r2SCAN on r2SCAN+rVV10 geometries predicts that a surface Mg atom (bonded to 5 O, and to F of the adsorbate; 0.1 Å above the adsorbate-free surface's top heavy atom; one of 4 alike) beside intact adsorbed MoF6 on clean (100) surface of MgO (coverage 0.71 per nm²) (remark: a bond of the surface opens) has a Bader charge of Mg (ground state) of 1.68 e and a Bader charge of Mg (with the core hole, counting its charge) of 2.30 e.